gaseous c-C4H3F5 (name: 1,1,2,2,3-pentafluorocyclobutane) was studied in G0W0@ωB97X-D3(BJ)//ωB97X-D3(BJ) (remark: not checked against measurements), where its binding energy of occupied level 20, counted from the highest, with levels of like energy grouped equals 38.3 eV and its binding energy of occupied level 21, counted from the highest, with levels of like energy grouped equals 39.9 eV.

Within G0W0@ωB97X-D3(BJ)//ωB97X-D3(BJ), gaseous Sb(OH)(OiPr)2 (name: hydroxodiisopropoxoantimony) (remark: not checked against measurements) is found to have a binding energy of occupied level 20, counted from the highest, with levels of like energy grouped of 22.5 eV, a binding energy of occupied level 21, counted from the highest, with levels of like energy grouped of 24.5 eV, a binding energy of occupied level 22, counted from the highest, with levels of like energy grouped of 30.1 eV and a binding energy of occupied level 23, counted from the highest, with levels of like energy grouped of 30.8 eV.